compound; symmetry; system; functional; remark; result
rutile TiO2 with 2 Sc for Ti and 1 O vacancy in 8 formula units; -; lowest arrangement found, (110) film clamped to the lattice of RuO2, space group Imm2, the ideal rutile cell's axes a ≤ b; r²SCAN+rVV10; "this method missed its lab check; for one orientation of the dopants; r2SCAN+rVV10 missed a lab check of how strain shifts anatase's soft mode; undoped rutile TiO2 comes out much too soft"; "frequency of the a-polarised soft phonon 272 cm-1; soft-mode wavenumber along b 272 cm-1; soft-mode frequency (E ∥ c) 98 cm-1; Δε_soft/ε_ion along a 0.17; soft-mode fraction of the ionic dielectric constant along b 0.17; soft-mode share of the c-axis lattice permittivity 0.18"
IGZO; P2/m; Zn_{Ga} defect, Ga and Zn ordered in rows, charge +1, spin 1, about Cs symmetry, nucleus: Zn with 4 O at 1.94 to 1.99 Å, 2.47 Å from the atom with the most spin, mean of 2 alike; r²SCAN on HSE06 geometries; "a mean over unlike nuclei or directions; the isotropic part lacks core polarization"; "a_iso(⁶⁷Zn) -13.4 MHz; ⁶⁷Zn anisotropic hyperfine constant b (A∥ = a + 2b) 2.75 MHz"
Pd2Al3; P-3m1; 0.2 atomic percent excess aluminum; PBEsol + transition-state theory with r²SCAN vibrations; "the same calculation in r2SCAN missed its lab check on diffusion in compounds; a lower path may exist"; "local Arrhenius slope −kB ∂ln D/∂(1/T) at 300 °C for net-transport, non-tracer D of Al along c 0.67 eV; log₁₀ of the c-axis Al diffusivity for net mass transport (not the tracer diffusivity) in cm²/s at 100 °C -11.9; log₁₀ of the c-axis Al diffusivity for net mass transport (not the tracer diffusivity) in cm²/s at 300 °C -8.6; log₁₀ of the c-axis Al diffusivity for net mass transport (not the tracer diffusivity) in cm²/s at 400 °C -7.7"
third transition state in the aqueous cleavage of the Ge-Ge bond of Ge(OH)3-GeH3 (a cluster model of germanium) by F⁻; -; "3 further explicit waters, etchant at 1 mol/L, associative path; at this point: H transfer"; ωB97M-V/SMD//B3LYP-D4; -; "central Ge atomic charge (IAO) 1.79 e; IAO partial charge of the leaving germanium atom -0.11 e"
B4 zinc oxide; -; calculated under the RTA at a temperature of 300 K; r²SCAN + Boltzmann transport (3- and 4-phonon and isotope scattering); -; "phonon mean free path Λ corresponding to a normalized cumulative thermal conductivity of 10% 16 nm; phonon mean free path Λ corresponding to a normalized cumulative thermal conductivity of 50% 110 nm; phonon mean free path Λ corresponding to a normalized cumulative thermal conductivity of 90% 1900 nm"
gas-phase ion-pair formation e⁻ + SiBr(OMe)2 → Si(OMe)2⁺ + Br⁻ + e⁻; -; -; r²SCAN-D4//ωB97X-D3(BJ); not checked against measurements; thermochemical threshold at 0 K 7.34 eV
indiffusion of atomic boron at the cobalt/silicon-terminated CoSi(100) surface; -; B at 1.3 at./nm², from its strongest binding site on the surface to its strongest within 2.15 Å below it; r²SCAN+rVV10 on rescaled rev-vdW-DF2 geometries; "not checked against measurements; the slab may have a lower magnetic state; run without spin, though it may be magnetic"; energy barrier for the entire pathway, neglecting zero-point vibrational energy 0.80 eV
iridium-doped penta-PdSe2 monolayer, iridium on the palladium site, free-standing; -; -; rev-vdW-DF2; "a lower bound, as the guest's own compounds aren't counted; not checked against measurements"; "E_form of the neutral defect, Se-rich, Ir reference: fcc bulk 1.08 eV; E_form of the neutral defect, Pd-rich, Ir reference: fcc bulk 1.46 eV"